First-principles data

r2SCAN meta-GGA gives Y3CoSi3 in C2/m a nearest neighbours (Co–Si) of 2.35 Å, a nearest neighbours (Si–Si) of 2.49 Å and a nearest neighbours (Y–Si) of 2.88 Å.